DFT results

Within RPBE, Cu21 Ir1 Mg14 Rh6 (R-3) (remark: +0.67 eV on another face) is found to have an E_ads(OH) − E_ads(CO) (RPBE) of 1.77 eV.